First-principles data

DFT (r2SCAN) gives Nb5 Si3(112) [I4/mcm, no. 140] (outermost layer half a layer of Nb, subsurface Nb) an E_vac − E_F of 3.66 eV.

DFT (r2SCAN) gives Dy1 In1 Ir1(112̄1) [P6̄2m, no. 189] (outermost layer 2 Ir, subsurface 2 Dy) an E_vac − E_F of 3.77 eV.

DFT (r2SCAN) gives Al1 Cu2 S1 Se2(110) [Cc, no. 9] (outermost layer Cu, subsurface Se) an E_vac − E_F of 5.48 eV.

DFT (r2SCAN) predicts that P3 Tc2(201̄) [C2/m, no. 12] (outermost layer half a layer of TcP, subsurface TcP) has an E_vac − E_F of 4.04 eV.

DFT (r2SCAN) gives Mo5 Si2 Ti1(001) [P4̄m2, no. 115] (outermost layer Mo₂Si, subsurface Mo) an E_vac − E_F of 4.59 eV.

DFT (r2SCAN) gives the (101) surface of Sr2Rh4Sn3Sb [P-4m2] (ending in half a plane of Sr over RhSb) an E_vac − E_F of 2.89 eV.

DFT (r2SCAN) predicts that a (101̄3) slab of strontium hexaaluminate (SrAl₁₂O₁₉) (outermost layer Al (out of 3 Al), subsurface half a layer of O and Al₃O₄) has an E_vac − E_F of 5.08 eV.

DFT (r2SCAN) predicts that the (111) surface of Fe15Ge [Cmmm] (ending in Fe7Ge over 8 Fe) has an E_vac − E_F of 4.72 eV.

DFT (r2SCAN) gives D03 Fe₃Ga(111) (outermost layer Fe, subsurface Ga) an E_vac − E_F of 3.87 eV.

DFT (r2SCAN) gives semi-Heusler MnCuSb(110) (outermost layer half a layer of MnCuSb, subsurface MnCuSb) an E_vac − E_F of 4.41 eV.

DFT (r2SCAN) predicts that Eu1 Si1 Zn1(0001) [P6₃/mmc, no. 194] (outermost layer ZnSi, subsurface Eu) has an E_vac − E_F of 4.81 eV.

r²SCAN+rVV10 predicts that Sb2 Zn3(100) [C2/m, no. 12] (outermost layer Zn, subsurface Sb) has an E_vac − E_F of 3.96 eV.